compound	case	theory	remark	result
cleavage of the Si–O bond in Si(OH)3-OH by OH⁻ in aqueous solution	4 further explicit waters, etchant at 1 mol/L, associative path	r2SCAN-D4/SMD//B3LYP-D4	this method missed its lab check; the change with temperature is unreliable	log10 of the per-bond transition state theory rate in s⁻¹ at 80 °C in 1 M etchant 5.3
aqueous cleavage of the Si-C bond of Si(OH)2-CH2 in the ring Si(OH)2CH2(SiH2CH2) (a cluster model of SiC or SiCO) by acid hydrolysis with H3O⁺	3 further explicit waters, etchant at 1 mol/L, direct path with no adduct	r2SCAN-D4/SMD//B3LYP-D4	this method missed its lab check; the change with temperature is unreliable; probably too high, as the hydronium must stay beside the bond	log10 of the per-bond transition state theory rate in s⁻¹ at 80 °C in 1 M etchant -3.3; log10 of the per-bond transition state theory rate in s⁻¹ at 160 °C in 1 M etchant -2.1